According to r2SCAN meta-GGA, an O atom (bonded to 1 Ga and 2 Zn at 1.82 to 1.96 Å) (the higher in coupling of 2 such) in Ga-Zn-O in the amorphous phase (Ga:Zn at. ratio 1:2) (pristine, quenched model 5) (remark: such values missed their lab check; a learned potential made the glass) has a ¹⁷O quadrupole coupling constant (C_Q) of 5.02 MHz and an electric field gradient asymmetry parameter of 0.40. According to LAK on r2SCAN geometries, an O atom (bonded to 2 Ga and 1 Zn; 2.68 Å from the defect) at an O vacancy holding one H (charge -1; as H on metal; the missing O was bonded to 3 Ga; nearest metals Ga at 1.5 Å, Ga at 2.0 Å, Zn at 2.7 Å, Ga at 2.8 Å and Zn at 3.4 Å) in Ga-Zn-O in the amorphous phase (Ga:Zn at. ratio 2:1) (remark: such values missed their lab check; a learned potential made the glass; metals trap two of the electrons) has a ¹⁷O quadrupole coupling constant (C_Q) of 4.71 MHz.